Crystal & Case & Theory & Remark & Result \\
\hline
amorphous SiO2 with 4.1 OH per 100 Å² of surface & reaction Mo(CO)6 → Mo(CO)5* + CO at a full inhibitor layer of butanoic acid (bound by nPrCOOH + OH* → C4H7O2* + H2O; 3.4 per nm²), less one molecule per cell,, 1.45 nm² cell & HSE06-D3(BJ)//r²SCAN+rVV10 & not checked against measurements; one patch of a glass that a learned potential made; the slab has a lower form & transition-state energy (relative to the separated reactants) 0.59 eV; activation barrier (from the adsorbed state) 1.35 eV; shift of the transition-state energy by the inhibitor (inhibited less uninhibited surface, each at its best site) 0.34 eV; reaction energy (from the separated reactants to the adsorbed products) -0.07 eV; reaction energy (from the separated reactants to the separated products) 0.07 eV \\
pristine Ru(0001) & reaction MoCl5 → MoCl4* + Cl* at a full inhibitor layer of pyridine (bound by pyridine → pyridine*; 2.5 per nm²), less one molecule per cell,, 1.57 nm² cell & optB88-vdW//r²SCAN+rVV10 & not checked against measurements & transition-state energy (relative to the separated reactants) -5.09 eV; activation barrier (from the adsorbed state) 0.11 eV; shift of the transition-state energy by the inhibitor (inhibited less uninhibited surface, each at its best site) -0.13 eV; reaction energy (from the separated reactants to the adsorbed products) -5.47 eV \\
amorphous Al2O3 with 7.2 OH per 100 Å² of surface & reaction Mo(CO)6 → Mo(CO)5* + CO at a full inhibitor layer of methanethiol (bound by MeSH + OH* → CH3S* + H2O; 4.5 per nm²), less one molecule per cell,, 1.11 nm² cell & r²SCAN+rVV10 & not checked against measurements; from a constrained structure, not a true saddle; one patch of a glass that a learned potential made; the slab has a lower form & transition-state energy (relative to the separated reactants) 1.67 eV; activation barrier (from the adsorbed state) 2.38 eV \\
amorphous Ta2O5 with 4.7 OH per nm² & reaction O-H* + Ru(tmm)(CO)3 → O-Ru(CO)3(tmm·H)* (Ru(tmm)(CO)3 = tricarbonyl(trimethylenemethane)ruthenium) at a full inhibitor layer of butanethiol (bound by BuSH + OH* → C4H9S* + H2O; 3.1 per nm²), less one molecule per cell,, 1.27 nm² cell & ωB97M-V//r²SCAN+rVV10 & not checked against measurements; an unconfirmed saddle; one patch of a glass that a learned potential made; the slab has a lower form & transition-state energy (relative to the separated reactants) -0.09 eV; activation barrier (from the adsorbed state) 0.96 eV; shift of the transition-state energy by the inhibitor (inhibited less uninhibited surface, each at its best site) -0.33 eV \\
hydrogenated amorphous silicon carbide (SiC:H) with 42% H (modelled as Si40C44H60) & reaction Si-Si + HF → Si-F + H-Si of one molecule with one Si-Si bond, lowest found in a search over such bonds & PBE0-D3(BJ) on r²SCAN+rVV10 geometries & barely checked against measurements; the glass is a bond-switching model; probably about 0.2 eV too low, to judge by coupled cluster on molecules & transition-state energy (relative to the free gas and the empty glass) 0.89 eV \\
amorphous Si3N4 film surface with NH2 and NH site densities of 4.3 and 4.3 nm⁻², respectively & reaction [C2H3O2]* + MoF6 → F* + [C2H3O2]MoF5 at a full inhibitor layer of acetic acid (bound by AcOH + NH2* → C2H3O2* + NH3; 4.3 per nm²), less one molecule per cell,, 1.16 nm² cell & r²SCAN+rVV10 & not checked against measurements; a higher saddle may lie on the way; an unconfirmed saddle; its edge-sharing tetrahedra may be unusually reactive; one patch of a glass that a learned potential made; the slab has a lower form & transition-state energy (relative to the separated reactants) 0.52 eV; activation barrier (from the adsorbed state) 1.42 eV \\
pristine W(110) & reaction HfCl4 → HfCl3* + Cl* at a full inhibitor layer of (dimethylamino)trimethylsilane (bound by SiMe3(NMe2) → SiC5H14N* + ½ H2; 2.0 per nm²), 1.48 nm² cell & optB88-vdW//r²SCAN+rVV10 & not checked against measurements; the inhibitors move aside, over an unknown barrier; the top may be a constrained point on the way into the layer & transition-state energy (relative to the separated reactants) -0.03 eV; shift of the transition-state energy by the inhibitor (inhibited less uninhibited surface, each at its best site) 2.41 eV \\
Cu2O(100) with 5.6 bridging OH per 100 Å² (model for the native oxide on copper) & reaction O-[C3H9Si]* + MoCl5 → O-MoCl4* + [C3H9Si]Cl at a full inhibitor layer of (dimethylamino)trimethylsilane (bound by SiMe3(NMe2) + H* → SiC3H9* + C2H7N; 2.8 per nm²), 1.43 nm² cell & rev-vdW-DF2//r²SCAN+rVV10 & not checked against measurements; an unconfirmed saddle & transition-state energy (relative to the separated reactants) 2.25 eV \\
pristine Mo(110) & reaction Hf(NMe2)4 → C8H23HfN4* + H* (by C-H scission; Hf(NMe2)4 = tetrakis(dimethylamido)hafnium) at a full inhibitor layer of trimethoxy(propyl)silane (bound by Si(nPr)(OMe)3 → SiC5H13O2* + CH2O* + ½ H2; 2.0 per nm²), 1.54 nm² cell & optB88-vdW//r²SCAN+rVV10 & not checked against measurements; the inhibitors move aside, over an unknown barrier & transition-state energy (relative to the separated reactants) 0.28 eV; activation barrier (from the adsorbed state) 1.26 eV; shift of the transition-state energy by the inhibitor (inhibited less uninhibited surface, each at its best site) 3.05 eV; reaction energy (from the separated reactants to the adsorbed products) -0.74 eV \\
pristine Cu(111) & reaction Hf(NMe2)4 → Hf(NMe2)3* + NMe2* (Hf(NMe2)4 = tetrakis(dimethylamido)hafnium) at a full inhibitor layer of methanesulfonic acid (bound by MeSO3H → CH3SO3* + ½ H2; 5.4 per nm²), 1.48 nm² cell & optB88-vdW//r²SCAN+rVV10 & not checked against measurements; a lower path may exist; the inhibitors move aside, over an unknown barrier; the reference layer relaxed to a lower form & transition-state energy (relative to the separated reactants) 0.98 eV; activation barrier (from the adsorbed state) 1.81 eV \\
bare Pt(111) & reaction Ru(tmm)(CO)3 → C7H5O3Ru* + H* (by C-H scission; Ru(tmm)(CO)3 = tricarbonyl(trimethylenemethane)ruthenium) at a full inhibitor layer of (dimethylamino)trimethylsilane (bound by SiMe3(NMe2) → SiC5H14N* + ½ H2; 1.8 per nm²), 1.67 nm² cell & optB88-vdW//r²SCAN+rVV10 & not checked against measurements; the inhibitors move aside, over an unknown barrier & transition-state energy (relative to the separated reactants) 1.13 eV; activation barrier (from the adsorbed state) 1.78 eV; shift of the transition-state energy by the inhibitor (inhibited less uninhibited surface, each at its best site) 3.34 eV \\
pristine Co(0001) & reaction [C2H3O2]* + HfCl4 → Cl* + [C2H3O2]HfCl3* at a full inhibitor layer of acetic acid (bound by AcOH → C2H3O2* + ½ H2; 6.8 per nm²), 1.47 nm² cell & r²SCAN+rVV10 & not checked against measurements; the top may be a constrained point on the way into the layer & transition-state energy (relative to the separated reactants) -0.16 eV \\